Simulation summary

bare Rh(111) substrate, ordered monolayer of the amine C8H19N (R-NH2 → RNH2*, R = octyl) / r2SCAN+rVV10 on rev-vdW-DF2 geometries (remark: this kind of calculation missed its lab check) / grafting density giving the lowest per-molecule energy (of 4.02, 4.6 and 5.36) 4.02 molecules/nm²